Computed values

Q: What does ωB97X-D3(BJ) give for the first-order saddle point on the gas-phase ligand-exchange pathway from TaH2I3 + SiH4 to TaH3I2 + SiH3I (singlet pathway)?
A: The magnitude of the imaginary frequency is 221 cm-1, the Ta-Si distance (additional bond between the two reactants) is 2.73 Å, the Ta-Si Mayer bond order (additional bond between the two reactants) is 0.40, the Ta-H distance (additional bond between the two reactants) is 2.24 Å, the Ta-H Mayer bond order (additional bond between the two reactants) is 0.18 and the total Hirshfeld charge on the first reactant's atoms is -0.05 e.

Q: What does B3LYP-D4/C-PCM give for the first transition state for In–O bond cleavage in In(OH)F(H2O)-OIn(OH)2(H2O) (In2O3 cluster model) by HCl in water (3 further explicit waters, etchant at 1 mol/L, its parts already together, a path on which the metal first binds the new group; at this point: In-Cl forms)?
A: The magnitude of the imaginary frequency is 66 cm-1 and the angle between the forming bond and the bond to the leaving group is 71 degrees.

Task: estimate the ωB97X-D3(BJ) result for the transition state of the gas-phase abstraction Ru(acac)3 + CH3 → Ru(CH3C(O)CHC(CH2)O)(acac)2 + CH4 (triplet path; acac: acetylacetonate).
Answer: magnitude of the imaginary frequency 1683 cm-1, total Hirshfeld charge on the first reactant's atoms -0.01 e and net spin population on the first reactant's atoms 1.46

Q: What does ωB97X-D3(BJ) give for the transition state of the gas-phase oxidative addition Ir(hfac)(CO)2 + CH3OH → IrH(CH3O)(hfac)(CO)2 (singlet path; hfac: hexafluoroacetylacetonate)?
A: The magnitude of the imaginary frequency is 1388 cm-1 and the total Hirshfeld charge on the first reactant's atoms is 0.03 e.

Task: estimate the ωB97X-D3(BJ) result for the transition state of the gas-phase ligand exchange W(CH3)6 + SiH3N(CH3)2 → W(N(CH3)2)(CH3)5 + SiH3CH3 (singlet path).
Answer: magnitude of the imaginary frequency 293 cm-1, W-Si distance (additional bond between the two reactants) 3.01 Å, W-Si Mayer bond order (additional bond between the two reactants) 0.18, W-H distance (additional bond between the two reactants) 2.98 Å, W-H Mayer bond order (additional bond between the two reactants) 0.14 and total Hirshfeld charge on the first reactant's atoms 0.00 e

Task: estimate the ωB97X-D3(BJ) result for the transition state of the gas-phase protolysis WO2Cl2 + (CH3)3CNH2 → WO2((CH3)3CNH)Cl + HCl (singlet path).
Answer: magnitude of the imaginary frequency 400 cm-1 and total Hirshfeld charge on the first reactant's atoms -0.20 e

Q: What does ωB97X-D3(BJ) give for the PtF6 + HBr → PtBrF5 + HF protolysis transition state in the gas phase (triplet PES, step 2/2)?
A: The magnitude of the imaginary frequency is 124 cm-1, the total Hirshfeld charge on the first reactant's atoms is -0.27 e and the net spin population on the first reactant's atoms is 1.05.

Q: What does ωB97X-D3(BJ) give for the transition state of the gas-phase protolysis Ru(C2H5)Cp(CO)2 + PH3 → Ru(PH2)Cp(CO)2 + C2H6 (singlet pathway)?
A: The magnitude of the imaginary frequency is 912 cm-1, the Ru-H distance (additional bond between the two reactants) is 1.64 Å, the Ru-H Mayer bond order (additional bond between the two reactants) is 0.36 and the total Hirshfeld charge on the first reactant's atoms is 0.05 e.

Q: What does ωB97X-D3(BJ) give for the activated complex through which CH4 oxidatively adds to RuCl2(CO)2 in the gas phase to yield RuH(CH3)Cl2(CO)2 (step 2 of 2 along the singlet reaction coordinate)?
A: The magnitude of the imaginary frequency is 295 cm-1 and the total Hirshfeld charge on the first reactant's atoms is 0.01 e.

Task: estimate the ωB97X-D3(BJ) result for the Al(CH3)3 + Si2Cl6 → Al(SiCl3)(CH3)2 + SiCl3CH3 silylation transition state in the gas phase (singlet pathway).
Answer: magnitude of the imaginary frequency 135 cm-1, Al-Cl distance (additional bond between the two reactants) 2.44 Å, Al-Cl Mayer bond order (additional bond between the two reactants) 0.43 and total Hirshfeld charge on the first reactant's atoms 0.04 e

Task: estimate the ωB97X-D3(BJ) result for the transition state of the gas-phase protolysis SiH(CH3)(OCH3)2 + CH3OH → SiH(OCH3)3 + CH4 (singlet path).
Answer: magnitude of the imaginary frequency 1270 cm-1, Si-H distance (additional bond between the two reactants) 1.84 Å, Si-H Mayer bond order (additional bond between the two reactants) 0.15 and total Hirshfeld charge on the first reactant's atoms -0.11 e

Q: What does ωB97X-D3(BJ) give for the activated complex through which CH4 oxidatively adds to Rh(CH2CHCH2)(CO)2 in the gas phase to yield RhH(CH2CHCH2)(CH3)(CO)2 (singlet pathway)?
A: The magnitude of the imaginary frequency is 900 cm-1 and the total Hirshfeld charge on the first reactant's atoms is 0.10 e.

Task: estimate the ωB97X-D3(BJ) result for the transition state of the gas-phase ligand exchange MoHCp(CO)3 + SiH2Cl2 → MoCpCl(CO)3 + SiH3Cl (singlet pathway).
Answer: magnitude of the imaginary frequency 168 cm-1, Mo-Si distance (additional bond between the two reactants) 3.25 Å, Mo-Si Mayer bond order (additional bond between the two reactants) 0.16 and total Hirshfeld charge on the first reactant's atoms 0.42 e

Task: estimate the ωB97X-D3(BJ) result for the transition state of the gas-phase abstraction Ru(PhEt)(chd) + F → Ru(cyclo[C(CHCH3)CHCHCHCHCH])(chd) + HF (doublet path; PhEt: ethylbenzene, chd: 1,3-cyclohexadiene).
Answer: magnitude of the imaginary frequency 1245 cm-1, Ru-F distance (additional bond between the two reactants) 2.68 Å, Ru-F Mayer bond order (additional bond between the two reactants) 0.19, total Hirshfeld charge on the first reactant's atoms 0.31 e and net spin population on the first reactant's atoms 0.92

Task: estimate the B3LYP-D4/C-PCM result for the transition state of neutral hydrolysis of the Y-O bond in Y(OH)2(H2O)-OY(OH)2(H2O) (Y2O3 cluster) in aqueous solution (3 further explicit waters, in pure water, hydrolysis; at this point: Y-O breaks).
Answer: magnitude of the imaginary frequency 105 cm-1

Task: estimate the ωB97X-D3(BJ) result for the AlH(CH3)2 + PH3 → Al(CH3)2(PH2) + H2 protolysis transition state in the gas phase (singlet pathway).
Answer: magnitude of the imaginary frequency 1150 cm-1, Al-H distance (additional bond between the two reactants) 1.74 Å, Al-H Mayer bond order (additional bond between the two reactants) 0.26 and total Hirshfeld charge on the first reactant's atoms 0.00 e